Q: What does DFT (PBE) give for a 2D slab of Mo₂SSe₃ (uniaxial strain εxx = +1%, x ∥ shortest lattice vector) (remark: doubtful)?
A: The electron affinity is 3.88 eV.

Task: estimate the DFT (PBEsol) result for a 2D slab of S₂Zr.
Answer: electron affinity 5.34 eV

Q: What does rSCAN give for a 2D slab of S₂W (uniaxial strain εxx = +1.5%, x ∥ shortest lattice vector)?
A: The electron affinity is 4.18 eV.

Task: estimate the DFT (PBE) result for a 2D slab of Bi₂Se₄Sn (remark: doubtful).
Answer: electron affinity 4.62 eV

Q: What does HSE06 hybrid DFT give for a 2D slab of GeSb₂SeTe₃ (remark: doubtful)?
A: The electron affinity is 4.66 eV.

Q: What does SCAN give for a 2D slab of IK (in the TlI lattice)?
A: The electron affinity is 1.26 eV.

Q: What does DFT-LDA give for a 2D slab of GeSeSnTe (uniaxial strain εxx = +3%, x ∥ shortest lattice vector) (remark: doubtful)?
A: The electron affinity is 4.34 eV.

Task: estimate the HSE06 hybrid DFT result for a sheet of H3OBr.
Answer: electron affinity 1.96 eV

Q: What does PBE0@PBE give for a 2D slab of BiIO (uniaxial strain εxx = +1%, x ∥ shortest lattice vector)?
A: The electron affinity is 4.07 eV.

Task: estimate the r²SCAN+D3(BJ)-ATM result for a 2D slab of GaSe (uniaxial ΔL/L0 = +1.5% along the in-plane direction orthogonal to a shortest lattice vector).
Answer: electron affinity 3.62 eV

Task: estimate the RPBE result for a 2D slab of IInTe (uniaxial strain εxx = +3%, x ∥ shortest lattice vector).
Answer: electron affinity 4.24 eV

Task: estimate the r2SCAN meta-GGA result for a sheet of HfZrSe4 (+1% biaxial strain in its plane).
Answer: electron affinity 5.07 eV

Q: What does DFT (PBEsol) give for a sheet of BiSbSeTe2 (+2% biaxial strain in its plane) (remark: doubtful)?
A: The electron affinity is 4.77 eV.

Task: estimate the HSE06 hybrid DFT result for a sheet of WSSe.
Answer: electron affinity 3.62 eV

Q: What does DFT (PBEsol) give for a 2D slab of Te₂W (uniaxial ΔL/L0 = -0.8% along the in-plane direction orthogonal to a shortest lattice vector)?
A: The electron affinity is 3.48 eV.

Q: What does PBE+rVV10L give for a 2D slab of Se₂W?
A: The electron affinity is 3.51 eV.

Q: What does HSE06@PBE give for a 2D slab of MoSSe (-1% equibiaxial in-plane strain) (remark: doubtful)?
A: The electron affinity is 3.23 eV.

Task: estimate the HSE06+D3(BJ) result for a 2D slab of BiClTe (uniaxial strain εxx = +1.6%, x ∥ shortest lattice vector) (remark: doubtful).
Answer: electron affinity 3.95 eV

Q: What does DFT (PBE) give for a 2D slab of Pt₂Se₆Sn (+2% equibiaxial in-plane strain)?
A: The electron affinity is 4.41 eV.

Task: estimate the rSCAN result for a 2D slab of S₂Sb₂SnTe₂ (+1% equibiaxial in-plane strain) (remark: doubtful).
Answer: electron affinity 4.97 eV

Q: What does DFT-LDA give for a 2D slab of BrI₇Pb₂Sn₂ (remark: doubtful)?
A: The electron affinity is 4.42 eV.

Q: What does DFT (PBE) give for a 2D slab of Hf₂S₃Se₄Sn₂Te?
A: The electron affinity is 5.72 eV.

Task: estimate the HSEsol result for a 2D slab of BiScSe₂Te (remark: doubtful).
Answer: electron affinity 4.04 eV

Task: estimate the DFT-LDA result for a 2D slab of PtSe₄Sn (+1% equibiaxial in-plane strain).
Answer: electron affinity 4.90 eV